Relaxed structures from a DFT study of the aqueous cleavage of the Si-N bond of SiH(OH)2-NHSiH3 (a cluster model of silicon nitride) by two HF; 3 further explicit waters, its parts already together

They can include metastable forms and fragments. Learned potentials proposed many of the starting structures.

The reactants' complex (2 F, 15 H, 1 N, 5 O and 2 Si atoms, singlet), relaxed in B3LYP-D4 in a continuum of water:
25
pbc="F F F"
O -0.799 2.191 -0.129
Si 0.618 1.788 0.528
O 0.623 0.774 1.781
N 1.59 0.931 -0.782
Si 3.144 0.106 -0.276
F -0.512 -1.498 1.844
F 0.133 -2.899 0.105
O -3.047 -0.952 1.246
O -0.078 -0.966 -1.849
O -2.406 0.307 -1.036
H -1.443 1.513 -0.493
H 1.364 3.001 0.872
H 0.171 -0.127 1.794
H 1.781 1.599 -1.545
H 3.908 -0.131 -1.515
H 3.835 1.037 0.638
H 2.739 -1.143 0.389
H -0.146 -2.289 0.896
H 0 -1.728 -1.237
H -3.402 -0.346 1.914
H -2.129 -1.161 1.548
H -0.97 -0.591 -1.667
H 0.954 0.193 -1.234
H -2.749 -0.152 -0.22
H -3.18 0.543 -1.571

The products' complex (2 F, 15 H, 1 N, 5 O and 2 Si atoms, singlet), relaxed in B3LYP-D4 in a continuum of water:
25
pbc="F F F"
O -1.668 2.349 0.355
Si -0.337 2.915 -0.364
O -0.076 2.406 -1.883
N 0.758 -0.593 1.66
Si 0.85 -2.323 2.204
F 0.943 2.463 0.539
F -1.757 -0.028 1.145
O -0.021 -0.21 -2.41
O -1.97 -1.42 -1.033
O 2.154 -0.478 -0.762
H 1.299 -0.452 0.767
H -0.361 4.381 -0.376
H -0.08 1.435 -2.114
H 1.132 0.072 2.349
H 2.275 -2.625 2.438
H 0.281 -3.112 1.096
H 0.047 -2.421 3.437
H -2.856 -1.281 -1.4
H -0.254 -0.312 1.465
H -0.014 -0.496 -3.336
H -1.727 1.386 0.678
H -1.951 -0.896 -0.183
H -0.78 -0.688 -1.969
H 2.689 0.323 -0.873
H 1.427 -0.394 -1.426

An intermediate (2 F, 15 H, 1 N, 5 O and 2 Si atoms, singlet), relaxed in B3LYP-D4 in a continuum of water:
25
pbc="F F F"
O 1.56 0.337 0.964
Si 1.173 1.13 -0.471
O 0.557 0.224 -1.716
N -0.706 1.297 0.39
Si -0.711 2.03 2.03
F 2.753 1.041 -1.075
F -1.922 -1.582 0.651
O 0.361 -2.145 0.964
O -1.988 -0.685 -1.945
O 1.214 -2.483 -1.569
H 2.507 0.164 1.077
H 1.143 2.603 -0.529
H 1.103 -1.521 -1.753
H -1.278 1.85 -0.258
H -0.554 0.939 3.01
H -2.004 2.724 2.23
H 0.398 3.002 2.104
H -0.407 0.003 -1.776
H -2.693 -0.025 -2.036
H 0.807 -1.277 1.13
H 0.706 -2.412 0.066
H -2.118 -1.074 -1.054
H 2.163 -2.655 -1.673
H -0.896 -1.859 0.804
H -1.167 0.376 0.435
